Simulation summary

formula  system  theory  remark  coating-induced spin moment change of the ferromagnetic slab [μB per molecule]
bare Ni(111) substrate  ordered monolayer of the phosphonic acid C11H23O3P (R-PO(OH)2 → RPO3H* + ½ H2, R = undec-10-enyl), Γ = 3.85 molecules nm⁻², 1/cell  optB88-vdW on rev-vdW-DF2 geometries  not checked against measurements; uncertain by about 0.2 μB  0.2